Within r2SCAN+rVV10, a free-standing Hf0.5Zr0.5O2 slab (parent phase: polar orthorhombic Pca21, orientation: (011), cation layers: 8) (1×2 slab, polar along c, layer-by-layer Hf/Zr ordering, each 75 Å² cell carrying 3 added OH⁻ on its positive face and as many H⁺ on its negative face) (remark: not checked against measurements; it may have no barrier to the lower form; only metastable) is found to have a mean bond length of OH bound to 2 cations (at the polarization's negative face) of 2.19 Å and a mean Bader charge of OH bound to 2 cations (at the polarization's negative face) of -0.70 e.